low-density a-InGaZnO4 (ρ = 4.75 g/cm³), O atom (bonded to 1 In, 1 Ga and 1 Zn; 3.94 Å from the defect) at an O vacancy holding one H (charge +1; as H on metal; the missing O was bonded to 1 In, 2 Ga and 1 Zn; nearest metals Ga at 1.9 Å, Ga at 2.2 Å, In at 2.3 Å, Zn at 2.5 Å and Ga at 3.0 Å) by r2SCAN meta-GGA (remark: such values missed their lab check; a learned potential made the glass) → quadrupole coupling C_Q of ¹⁷O 6.31 MHz, field-gradient asymmetry η 0.27